First-principles data

Calculations on As on N's site next to Ca on Ga's site in wurtzite GaN [P63mc] (charge 0, spin 1/2, about C3v symmetry, nucleus: Ga with 3 N at 1.91 to 1.95 Å and 1 As at 2.28 Å, 2.28 Å from the atom with the most spin, mean of 3 alike) with r2SCAN on HSE06 geometries yield a nuclear quadrupole coupling constant (NQCC) of gallium-69 of 18.3 MHz and a spin density integrated over the atom's Voronoi cell of 0.007 electrons.
With PBEsol on HSE06 geometries, we obtain for a Ga–N defect pair (Ga_i–N_O) in beta-gallium oxide (charge +1, spin 1/2, on the O site with 3 Ga at a mean 1.87 Å, about Cs symmetry, nucleus: Ga with 3 O at 1.85 to 1.95 Å, 1 N at 1.96 Å and 1 Ga at 2.52 Å, part of the defect and with the most spin) (remark: this charge is never the stable one) a nuclear quadrupole coupling constant (NQCC) of gallium-69 of -22.3 MHz and a spin density integrated over the atom's Voronoi cell of 0.188 electrons.